DFT (PBEsol) predicts that cubic Al3Sc (scandium trialuminide) in Pm-3m, no. 221 (L12 structure, shear along [11-2] on (111) at a constant pressure of 8 GPa, other stresses relaxed, stress and strain taken relative to the hydrostatic state) has a true shear stress at a shear strain of 21% of 8.47 GPa and a true shear stress at a shear strain of 24.5% of 7.14 GPa.
RPBE gives tetragonal TiO2 (titanium dioxide) in I4_1/amd, no. 141 (anatase, [100] shear on (010) under otherwise stress-free conditions) (remark: past the first instability in r2SCAN) a true shear stress at a shear strain of 17.5% of 10.3 GPa, a true shear stress at a shear strain of 21% of 12.2 GPa, a true shear stress at a shear strain of 24.5% of 14.0 GPa, a true shear stress at a shear strain of 28% of 15.4 GPa, a true shear stress at a shear strain of 31.5% of 16.5 GPa and a true shear stress at a shear strain of 35% of 16.9 GPa.
DFT (PBEsol) predicts that an ordered alloy with Si on 1 of 8 P sites in InP (indium phosphide) in F-43m, no. 216 (charge-neutral In8P7Si cell with F-43m symmetry, sheared on the (111) plane in the [11-2] direction, remaining stresses relaxed to zero) has a true shear stress at a shear strain of 36.8% of 3.63 GPa and a true shear stress at a shear strain of 38.5% of 3.48 GPa.
RPBE gives cubic CoSi2 (cobalt disilicide) in Fm-3m, no. 225 (cubic fluorite, shear plane (110), shear direction [001], all other σij = 0) a true shear stress at a shear strain of 1.4% of 1.20 GPa, a true shear stress at a shear strain of 3.5% of 2.94 GPa, a true shear stress at a shear strain of 7% of 5.30 GPa and a true shear stress at a shear strain of 10.5% of 6.70 GPa.
DFT (r2SCAN) gives an ordered alloy with O on 1 of 16 Ge sites in Ge in Fd-3m (neutral Ge15O cell of symmetry Imm2, in shear on (111) along [11-2], other stresses relaxed) (remark: the cell distorts with no load, and only one orientation of that was followed) a true shear stress at a shear strain of 21% of 4.46 GPa, a true shear stress at a shear strain of 24.5% of 4.56 GPa, a true shear stress at a shear strain of 28% of 4.56 GPa and a true shear stress at a shear strain of 31.5% of 4.36 GPa.
DFT (r2SCAN) gives cubic GaP (gallium phosphide) in F-43m, no. 216 (pure shear stress on the (111) plane in the [-1-12] direction) a true shear stress at a shear strain of 21% of 11.6 GPa, a true shear stress at a shear strain of 24.5% of 13.0 GPa, a true shear stress at a shear strain of 28% of 14.0 GPa, a true shear stress at a shear strain of 30.2% of 14.1 GPa, a true shear stress at a shear strain of 31.5% of 14.1 GPa and a true shear stress at a shear strain of 33.2% of 13.8 GPa.
RPBE predicts that PtAl2 in Fm-3m (fluorite-type structure, in shear on (111) along [-1-12], other stresses relaxed) (remark: past the first instability in r2SCAN) has a true shear stress at a shear strain of 10.5% of 2.26 GPa, a true shear stress at a shear strain of 12.1% of 2.33 GPa, a true shear stress at a shear strain of 13% of 2.31 GPa, a true shear stress at a shear strain of 14% of 2.23 GPa and a true shear stress at a shear strain of 17.5% of 1.33 GPa.
DFT (r2SCAN) gives cubic ZrN (zirconium nitride) in Fm-3m, no. 225 (pure shear stress on the (110) plane in the [1-10] direction) a true shear stress at a shear strain of 1.4% of 2.93 GPa, a true shear stress at a shear strain of 3.5% of 7.35 GPa, a true shear stress at a shear strain of 7% of 14.5 GPa and a true shear stress at a shear strain of 10.5% of 20.6 GPa.
DFT (r2SCAN) gives cubic CoAl (cobalt aluminide) in Pm-3m, no. 221 (pure shear stress on the (123) plane in the [-1-11] direction) a true shear stress at a shear strain of 1.4% of 1.67 GPa, a true shear stress at a shear strain of 3.5% of 3.90 GPa, a true shear stress at a shear strain of 7% of 6.98 GPa, a true shear stress at a shear strain of 10.5% of 9.45 GPa, a true shear stress at a shear strain of 14% of 11.4 GPa and a true shear stress at a shear strain of 17.5% of 12.8 GPa.
DFT (r2SCAN) gives cubic ZrC (zirconium carbide) in Fm-3m, no. 225 (pure shear stress on the (110) plane in the [1-10] direction) (remark: past the first instability in r2SCAN) a true shear stress at a shear strain of 35% of 28.0 GPa.
DFT (PBEsol) predicts that cubic AlN (aluminum nitride) in F-43m, no. 216 (pure shear stress on the (111) plane in the [11-2] direction) has a true shear stress at a shear strain of 38.5% of 9.93 GPa.
DFT (r2SCAN) gives cubic CdTe (cadmium telluride) in F-43m, no. 216 (pure shear stress on the (110) plane in the [1-10] direction) (remark: past the first instability in r2SCAN) a true shear stress at a shear strain of 49% of 2.99 GPa, a true shear stress at a shear strain of 52.5% of 3.22 GPa, a true shear stress at a shear strain of 56% of 3.39 GPa, a true shear stress at a shear strain of 59.5% of 3.44 GPa, a true shear stress at a shear strain of 61.3% of 3.40 GPa and a true shear stress at a shear strain of 63% of 3.27 GPa.
RPBE predicts that cubic InSb (indium antimonide) in F-43m, no. 216 (pure shear stress on the (111) plane in the [1-10] direction) has a true shear stress at a shear strain of 21% of 2.53 GPa, a true shear stress at a shear strain of 24.5% of 2.71 GPa, a true shear stress at a shear strain of 28% of 2.84 GPa, a true shear stress at a shear strain of 30% of 2.86 GPa, a true shear stress at a shear strain of 31.5% of 2.86 GPa and a true shear stress at a shear strain of 33.2% of 2.78 GPa.
DFT (PBEsol) gives cubic SiC (silicon carbide) in F-43m, no. 216 (pure shear stress on the (110) plane in the [1-10] direction) a true shear stress at a shear strain of 1.4% of 1.76 GPa, a true shear stress at a shear strain of 3.5% of 4.39 GPa, a true shear stress at a shear strain of 7% of 8.62 GPa, a true shear stress at a shear strain of 10.5% of 12.6 GPa, a true shear stress at a shear strain of 14% of 16.2 GPa and a true shear stress at a shear strain of 17.5% of 19.5 GPa.
DFT (r2SCAN) predicts that cubic Nb (niobium) in Im-3m, no. 229 (pure shear stress on the (110) plane in the [1-10] direction) (remark: past the first instability in r2SCAN) has a true shear stress at a shear strain of 22.8% of 8.81 GPa and a true shear stress at a shear strain of 24.5% of 8.51 GPa.
DFT (r2SCAN) gives Si3N4 in P31c (α-Si3N4-type structure, in shear on (11-20) along [0001], other stresses relaxed) (remark: the indices depend on the axes' setting, which may be turned 180° about c from the usual one) a true shear stress at a shear strain of 21% of 26.9 GPa, a true shear stress at a shear strain of 24.5% of 30.3 GPa, a true shear stress at a shear strain of 28% of 32.5 GPa, a true shear stress at a shear strain of 29.8% of 32.5 GPa, a true shear stress at a shear strain of 30.6% of 26.8 GPa and a true shear stress at a shear strain of 31.5% of 26.2 GPa.